Calculated properties

We ran r2SCAN on cubic CoLiCsF4 (F-43m) and found that its average volume per atom is 21.9 Å³/atom.
We ran r2SCAN on tetragonal SnFe2S4 (I4) and found that its average volume per atom is 22.7 Å³/atom.